First-principles data

Crystal, Symmetry, System, Method, Remark, Result, experimental value
Cu3AsSe4, "I-42m, No. 121", "substitutional Zn impurity at the Cu site (site 2 of 2), with 8.33% zinc", PBE+D3, -, electronic DOS in a window of about ±0.4 eV centered on the Fermi energy 0.417 states/eV per atom, -
AlGa2InP4, "Amm2, No. 38", -, PBE, -, m_h* (harmonic average over directions) 0.243 m_0, -
As4S3Se3, Cm, -, MACE-MPA-0+D3(BJ) (machine-learned potential), -, heat of formation -0.2 eV atom⁻¹, -
SiO2, Fd-3m, -, PBE, -, calculated band gap 5.4 eV, "SiO2 (amorphous, fused silica): band gap 8.7 eV"
Pb2SeTe, "R-3m, No. 166", -, PET-OMat-S (machine-learned potential), -, heat of formation -0.5 eV atom⁻¹, -
RhTe2, "Pa-3, No. 205", -, PBEsol, -, heat of formation -0.5 eV atom⁻¹, -
AgGaSSe, Cc, "(010) surface, 8.2 Å film", r²SCAN+rVV10, doubtful: it includes the strain energy of another functional's geometry, surface energy 0.5 J m-2, -
Zr2CN, "R-3m, No. 166", "substitutional S impurity at the N site, substituted fraction x = 1/7", optB88-vdW, -, electronic DOS in a window of about ±0.4 eV centered on the Fermi energy 0.266 states/eV per atom, -